Calculated properties

| formula | space group | case | method | remark | result | measured |
|---|---|---|---|---|---|---|
| monoclinic In2GaAs3 | Cm | (001) biaxial strain, ε_∥ = -1% | PBE | - | lattice parameter a 7.422 Å; lattice constant b 12.68 Å; cell length c 4.224 Å | - |
| CsI | - | (110) film, about 11 Å thick, with Rb for the outermost Cs | HSEsol | - | calculated VBM–CBM gap 4.3 eV | - |
| In4AlAs2Sb3 | Cm | (010) surface, 8.9 Å film | HSE06 | - | CBM depth below vacuum 3.6 eV | - |
| monoclinic ordered W0.5Mo0.5Se0.5Te1.5 | C2/m | two-dimensional crystal, N = 2 layers | rev-vdW-DF2 | doubtful | harmonic average of the effective mass of holes over crystal directions 2.078 m_e | - |
| tetragonal Ba3ZrSn2O9 | P4/mmm | neutral Li_i defect, 30-atom supercell, referenced to the pure elements | PET-OMAD-S (machine-learned potential) | - | formation enthalpy 0.4 eV | - |
| InGa3Sb4 | Pmm2 | - | r²SCAN | - | atomic volume 30 Å³ per atom | - |
| In2Al3P5 | Imm2 | (100) surface, 8.0 Å film | RPBE+D3(BJ) | - | calculated VBM–CBM gap 1.5 eV | - |
| tetragonal Sr2HfRuO6 | I4/m | Na_Sr defect, on 1 of 6 sublattice sites | r²SCAN | doubtful: it includes the strain energy of another functional's geometry | substitutional energy 3.0 eV | - |
| Ge3Si2C3 | P3m1 | (11-20) surface, 4.9 Å film | PBE | - | DOS within ~0.2 eV of E_F 0.256 states/eV per atom | - |
| berndtite (tin disulfide) | P-3m1 | two-dimensional crystal, N = 4 layers | HSE06 | - | calculated VBM–CBM gap 2.2 eV | SnS2 (P-3m1): band gap = 2.27 eV (monolayer) |
| nickel disilicide (NiSi2) | - | (111)-oriented film, roughly 12 angstroms thick | revPBE | - | E_vac − E_F 4.4 eV | - |
| (001) α-cristobalite silica surface | - | 5.3 Å slab | PBE | - | avg. NN distance r_NN 1.577 Å; film thickness t from the outermost nuclear positions 4.359 Å; minimum nearest-neighbour distance 1.529 Å | - |
| orthorhombic ordered VTa0.5Nb0.5O4 | C222 | - | SCAN | - | magnetic moment 0.3 μB per atom | - |
| triclinic Hf3GeSi4O16 | P1 | - | PBEsol | - | atomic volume 17 Å³ per atom | - |
| tetragonal SrHfZn2 | P4/mmm | - | MACE-MPA-0 (machine-learned potential) | - | c44 33.62 GPa; ν (Hill average) 0.235; polycrystalline longitudinal sound velocity 3.571 km/s; transverse elastic wave velocity in the polycrystal 2.102 km/s; Debye characteristic temperature from elastic data 244.5 K | - |
| CaF2 | Fm-3m | (110) surface, 9.4 Å film | PBEsol | - | CBM depth below vacuum 0.9 eV | - |
| (11-20) trigonal Si2CGe surface | P3m1 | 8.6 Å slab | LDA | - | calculated VBM–CBM gap 0.0 eV | - |
| InGaAlAs3 | P3m1 | - | PET-OMAD-S (machine-learned potential) | - | atomic volume 25 Å³ per atom | - |
| delafossite AuAlO2 | R-3m | - | MACE-MPA-0 (machine-learned potential) | - | c44 43.30 GPa | - |
| cubic ordered GaSb0.75As0.25 | P-43m | - | PET-OMat-S (machine-learned potential) | - | atomic volume 28 Å³ per atom | - |
| AuAg3 | - | (0001)-oriented film, ca. 9 Å thick, outermost silver exchanged for magnesium | PBEsol | - | E_vac − E_F 4.2 eV | - |
| (010) monoclinic GaAl2P3 surface | Cc | 11.7 Å slab | HSE06@PBE | - | calculated lowest direct bandgap 2.392 eV | - |
| orthorhombic SrPbZrTiO6 | Pmm2 | - | MACE-MPA-0+D3(BJ) (machine-learned potential) | - | formation enthalpy -3.0 eV per atom | - |
| WMoAl10 | P312 | Hg substituting for Al (site 4 of 5), 1 in 30 | revPBE | - | DOS within ~0.4 eV of E_F 0.204 states/eV per atom | - |